Calculated properties

Q: What does RPBE give for Si_Mo-V_Mo pair in Mo3Si (space group No. 223) (remark: the same calculation in r2SCAN missed its lab check on diffusion in compounds)?
A: The effective formation energy (stoichiometric crystal at 300 °C) is 3.41 eV.